Calculations on Sb5O7I (P2_1/c) (geometry: r2SCAN-rVV10) with G0W0 from PBE yield a calculated band gap of 4.00 eV. Experiment gives it an optical gap of 3.3 eV (2MC, single crystal, 298 K, optical absorption edge).